Within GGA-PBEsol, ordered In$_{0.5}$Al$_{0.5}$N (R3m, #160) is found to have a volume of 13 Å³ per atom.